Simulation summary

crystal, space group, system, functional, remark, surface energy [J/m²], experiment
matlockite-type BaFCl(100) slab, P4/nmm, 8.9 Å thick layer, vdW-DF-cx, doubtful: it includes the strain energy of another functional's geometry, 0.60, -
orthorhombic ordered TiGa₀.₅Al₀.₅(110) slab, Pmmm, 11.6 Å thick layer, PBE, -, 1.63, -
1T-PdTe₂(101̄0) slab, -, 10.6 Å thick layer, PBEsol, doubtful: it includes the strain energy of another functional's geometry, 0.57, -
monoclinic niobium phosphide NbP₂(100) slab, C2/m, 15.4 Å thick layer, PET-MAD-S 1.6 (machine-learned potential), -, 2.20, -
orthorhombic intermetallic CoPt(001) slab, Pmma, 18.2 Å thick layer, MEAM (force field), -, 2.07, -
orthorhombic indium antimonide InSb(010) slab, Pmmn, 6.1 Å thick layer, PET-MAD-S 1.6 (machine-learned potential), doubtful, 0.27, -
trigonal Zn₃SSe₂(112̄0) slab, P3m1, 8.0 Å thick layer, Stillinger-Weber (force field), -, 1.00, -
rhombohedral intermetallic Cu₂Al₃(101̄1) slab, R3̄m, 4.9 Å thick layer, r2SCAN+D3(BJ), doubtful: it includes the strain energy of another functional's geometry, 1.47, -
Nb2Cr2CN, P4mm, "(110) surface, 4.3 Å film", PBEsol, doubtful, 2.25, -
trigonal gallium aluminum nitride Ga₅AlN₆(101̄0) slab, P31m, 14.4 Å thick layer, r²SCAN, doubtful: it includes the strain energy of another functional's geometry, 1.91, -
L12 Ni₃Fe(111) slab, -, 6.0 Å thick layer, PW91, doubtful: it includes the strain energy of another functional's geometry, 1.99, -
monoclinic titanium palladium silicide TiPdSi₂(010) slab, P2₁/m, 5.3 Å thick layer, PBE, doubtful: it includes the strain energy of another functional's geometry, 1.33, -
tetragonal RuIrGeSi(110) slab, P4mm, 10.3 Å thick layer, AM05, doubtful: it includes the strain energy of another functional's geometry, 1.41, -
tetragonal barium strontium ruthenium oxide BaSrRuO₄(100) slab, I4mm, 7.8 Å thick layer, MACE-MPA-0 (machine-learned potential), -, 0.87, -
MnP-type PdSi(010) slab, -, 5.2 Å thick layer, PET-OMAD-S (machine-learned potential), -, 1.49, -
cinnabar CdTe(101̄0) slab, P3₁21, 9.1 Å thick layer, PET-OMat-S (machine-learned potential), -, 0.27, -
trigonal ordered HgSe₀.₅Te₀.₅(112̄0) slab, P3m1, 8.8 Å thick layer, PBEsol, doubtful: it includes the strain energy of another functional's geometry, 0.12, -
β-cristobalite SiO₂(110) slab, I4̄2d, 8.9 Å thick layer, PBE, -, 1.90, SiO2 (phase not stated): mean surface energy = 0.287 J/m² (surface free energy in vacuo)
orthorhombic intermetallic Fe₃Co(010) slab, Cmmm, 4.0 Å thick layer, PET-OMat-S (machine-learned potential), -, 2.43, -
orthorhombic ordered W₀.₅Mo₀.₅Si₂(100) slab, Cmmm, 4.5 Å thick layer, PET-OMat-S (machine-learned potential), -, 2.05, -
α-Ga₂O₃(0001) slab, R3̄c, 4.5 Å thick layer, LDA, doubtful: it includes the strain energy of another functional's geometry, 1.91, -
L10 NiZn(110) slab, -, 3.8 Å thick layer, PBE, -, 1.53, -
orthorhombic indium aluminum gallium arsenide InAlGaAs₃(110) slab, C222₁, 5.5 Å thick layer, PET-OMAD-S (machine-learned potential), -, 0.89, -
face-centered cubic Ir(111) slab, -, 4.5 Å thick layer, LDA, doubtful: it includes the strain energy of another functional's geometry, 2.91, -